According to RPBE//rev-vdW-DF2, NH3 adsorbed on Ru(0001) precovered with 0.6 cymene per nm² (1.59 nm² cell, cymene: p-cymene) (remark: the same calculation in rev-vdW-DF2 missed its lab check on clean surfaces) has an adsorption energy (negative if bound) of -0.48 eV. According to HSE06-D3//r2SCAN+rVV10, SiMe3(NHSiMe3) adsorbed on amorphous SiO2 with 4.1 OH per nm² (molecularly adsorbed at 0.69 per nm²) (remark: the same calculation in r2SCAN+rVV10 missed its lab check; one small patch, and a learned potential made the glass; the surface is metastable, as it has a lower form) has an adsorption energy (negative if bound) of -1.13 eV.